Computed values

At the HSE06 hybrid DFT level, a Ga(Ge) center in potassium germanium chloride (KGeCl3) (space group #11) (substituted fraction x = 1/6) shows an a-axis lattice constant of 5.696 angstrom, a length of lattice vector b of 7.074 angstrom, a c-axis lattice parameter of 8.140 angstrom, an average bond length at the dopant site (3 nearest neighbors) of 2.268 angstrom and a relative change in mean atomic volume of 0.332 %.
According to r2SCAN meta-GGA, a V(N)× center (site 2 of 2) in MnSr3N3 (space group #63) (28-atom supercell) has a total spin magnetic moment of the cell of 1 μB and a largest on-site spin moment of 2.819 μB.
At the r2SCAN meta-GGA level, Hf3ZrTi4Al6 (space group Imm2) shows a cell volume per atom of 17.6 A^3/atom.
According to HSE06 hybrid DFT, the (10-10) FeZrSb surface (space group #186) (11.2 Å thick) has a calculated electronic band gap of 0.00 eV.